Calculated properties

Compound  Symmetry  System  Theory  Remark  Result
tetragonal ordered Ge0.875Si0.125  P-4m2, No. 115  +2% [100] uniaxial strain, lateral dimensions fixed  PET-OMAD-S (machine-learned potential)  -  energy relative to the unstrained cell 3.449 meV/atom; uniaxial stress, positive in tension 2.408 GPa
TaAs  I41md  +1% uniaxial strain along [100]  PET-OMat-S (machine-learned potential)  -  energy relative to the unstrained cell 0.984 meV/atom; uniaxial stress, positive in tension 1.754 GPa
In5Ga3Te8  Pm  +1.5% biaxial strain in the (001) plane  DFT (PBEsol)  doubtful  energy relative to the unstrained cell 3.437 meV/atom
orthorhombic ordered Hf0.5Zr0.5Se5  Amm2, No. 38  (001) biaxial strain, ε = -2.4%  PET-OMat-S+D3(BJ) (machine-learned potential)  -  energy relative to the unstrained cell 10.13 meV/atom; mean in-plane stress, positive in tension -2.772 GPa
zinc-blende InSb  -  (110) biaxial strain, ε = +1.6%  hybrid DFT (HSE06)  doubtful: the k-mesh, or the interpolation on it, may be too coarse  energy relative to the unstrained cell 6.755 meV/atom; mean in-plane stress, positive in tension 1.741 GPa
Na4Cd4P2BiSb  Pm  +3.38% shear strain between [100] and [010]  DFT (PBEsol)  -  energy relative to the unstrained cell 1.642 meV/atom; shear stress 0.636 GPa
tetragonal β-Bi2O3  -  under biaxial strain of +1% in the (001) plane, other dimensions fixed  PET-OMAD-S (machine-learned potential)  -  energy relative to the unstrained cell 0.621 meV/atom; mean in-plane stress, positive in tension 0.588 GPa
C2H12Ga2N2  P21/c  +1.5% shear strain between [001] and [010]  rVV10  -  energy relative to the unstrained cell 0.073 meV/atom; shear stress 0.119 GPa
rhombohedral O8 V2 Zn3  R-3m, No. 166  (0001) biaxial strain, ε = -1%  MACE-MPA-0 (machine-learned potential)  -  energy relative to the unstrained cell 1.295 meV/atom; mean in-plane stress, positive in tension -1.772 GPa
Hf5Pd  Cmmm  +1% uniaxial strain along [100]  PET-OMAD-S (machine-learned potential)  -  energy relative to the unstrained cell 0.647 meV/atom; uniaxial stress, positive in tension 1.058 GPa
tetragonal Hf1 Nb1 Sn1 Ti1  P4mm, No. 99  (001) biaxial strain, ε = -1.6%  PET-OMAD-S (machine-learned potential)  -  energy relative to the unstrained cell 5.572 meV/atom; mean in-plane stress, positive in tension -2.920 GPa
monoclinic In4 N3 P1  Cm, No. 8  (001) biaxial strain, ε = +2.4%  PET-MAD-S 1.6 (machine-learned potential)  -  energy relative to the unstrained cell 11.21 meV/atom; mean in-plane stress, positive in tension 4.150 GPa
L21 MnCo2Ge  -  under biaxial strain of +2% in the (111) plane, other dimensions fixed  HISS  doubtful  energy relative to the unstrained cell 7.972 meV/atom; mean in-plane stress, positive in tension 4.557 GPa
Ruddlesden-Popper Ba2ZrO4  I4/mmm, No. 139  [001]–[100] shear strain: +3%  DFT (LDA)  -  energy relative to the unstrained cell 2.223 meV/atom; shear stress 1.459 GPa
Mn2Al3Ga3  C222  -2.4% biaxial strain in the (001) plane  hybrid DFT (HSE06)  doubtful  energy relative to the unstrained cell 8.118 meV/atom; mean in-plane stress, positive in tension -3.280 GPa
tetragonal Li4 O5 U1  I4/m, No. 87  under biaxial strain of +2.25% in the (001) plane, other dimensions fixed  N12  -  energy relative to the unstrained cell 4.083 meV/atom; mean in-plane stress, positive in tension 3.404 GPa
monoclinic P1 Sb3 Ti1  Pm, No. 6  +3% [010] uniaxial strain, lateral dimensions fixed  DFT (r2SCAN)  doubtful  energy relative to the unstrained cell 6.406 meV/atom
triclinic C4H5BrClN3  P-1, No. 2  (001) biaxial strain, ε = +1.5%  r2SCAN+D3(BJ)  -  energy relative to the unstrained cell 0.331 meV/atom; mean in-plane stress, positive in tension 0.307 GPa
orthorhombic Ga1 O4 V1  Cmcm, No. 63  +1.5% [100] uniaxial strain, lateral dimensions fixed  DFT (r2SCAN)  -  energy relative to the unstrained cell 2.000 meV/atom; uniaxial stress, positive in tension 4.115 GPa
tetragonal Br1 I1 K1 Rb1  P4/mmm, No. 123  (110) biaxial strain, ε = -1.6%  DFT (PBEsol)  -  energy relative to the unstrained cell 2.544 meV/atom; mean in-plane stress, positive in tension -0.606 GPa
orthorhombic Br1 Cl2 Li2 Rb1  Immm, No. 71  uniaxial [010] strain of +0.8%  DFT (LDA)  -  energy relative to the unstrained cell 0.125 meV/atom; uniaxial stress, positive in tension 0.255 GPa
rhombohedral Li6 O6 U1  R-3m, No. 166  uniaxial [1-100] strain of +3%  MACE-MPA-0 (machine-learned potential)  -  energy relative to the unstrained cell 3.870 meV/atom; uniaxial stress, positive in tension 3.532 GPa
orthorhombic Ge4 Po1 S1 Te2  Fmm2, No. 42  under biaxial strain of +2.4% in the (001) plane, other dimensions fixed  PET-MAD-S 1.6 (machine-learned potential)  -  energy relative to the unstrained cell 8.359 meV/atom; mean in-plane stress, positive in tension 1.903 GPa
monoclinic As2 Se3  C2/m, No. 12  uniaxial [010] strain of +2%  r2SCAN+D3(BJ)  -  energy relative to the unstrained cell 2.657 meV/atom; uniaxial stress, positive in tension 1.770 GPa
orthorhombic Au1 Cu1 Sn8  C222, No. 21  (010) biaxial strain, ε = +0.8%  DFT (PBEsol)  -  energy relative to the unstrained cell 0.638 meV/atom; mean in-plane stress, positive in tension 0.693 GPa
Ti3NiS6  R-3  -1.5% uniaxial strain along [1-100]  PET-OMAD-S (machine-learned potential)  -  energy relative to the unstrained cell 1.442 meV/atom; uniaxial stress, positive in tension -1.933 GPa
orthorhombic Ag4 Mg1 Ti1  Cmmm, No. 65  uniaxial [100] strain of -1.5%  EAM (force field)  doubtful: it relaxed to a cell whose proportions differ from the given one's by over 8%  energy relative to the unstrained cell 0.685 meV/atom; uniaxial stress, positive in tension -0.740 GPa
trigonal Au1 Bi1 In2 Sn1  P3m1, No. 156  (0001) biaxial strain, ε = +3%  SCAN+rVV10  doubtful  energy relative to the unstrained cell 9.007 meV/atom
tetragonal Mg7 Mn1 O8  P4/mmm, No. 123  uniaxial [110] strain of -0.5%  rigid-ion Morse (force field)  -  energy relative to the unstrained cell 0.189 meV/atom; uniaxial stress, positive in tension -1.246 GPa
ε-Cu3Sn  Pmmn, No. 59  uniaxial [010] strain of -1.2%  PET-OMAD-S (machine-learned potential)  -  energy relative to the unstrained cell 0.690 meV/atom; uniaxial stress, positive in tension -1.367 GPa
triclinic Ag1 I6 Na1  P-1, No. 2  (001) biaxial strain, ε = -0.75%  DFT (PBEsol)  -  energy relative to the unstrained cell 0.227 meV/atom; mean in-plane stress, positive in tension -0.109 GPa
cubic Ba1 Cr1 O6 Sn1 Sr1  F-43m, No. 216  (001) biaxial strain, ε = +3%  MACE-MPA-0 (machine-learned potential)  -  energy relative to the unstrained cell 10.28 meV/atom; mean in-plane stress, positive in tension 5.000 GPa